Simulation summary

According to DFT (r2SCAN), Ba$_3$PbO$_4$ (space group Pmn2$_1$) has a density of 6.85 g/cm³, an energy above competing phases of 18 meV/atom and a cohesive energy of 4.95 eV/atom. At the DFT (r2SCAN) level, a H interstitial ($\mathrm{H_{i}}$) in CuAl$_8$ (space group I4/mmm) shows a binding energy of one added H atom of -0.73 eV, a volume that one added H atom takes up of 3.8 Å³ and a change of the cell's net moment with one H atom added of 0.00 μB.